DFT results

Formula & Theory & Remark & Total energy with respect to the anatase phase [meV atom⁻¹] \\
\hline
fluorite-type SiO$_{2}$ & MACE-MPA-0 (machine-learned potential) & - & 893.3 \\
rutile (TiO$_{2}$) & GFN1-xTB (tight binding) & - & -70.06 \\
fluorite HfO$_{2}$ & GGA-PBE & doubtful: it includes the strain energy of another functional's geometry & 80.57 \\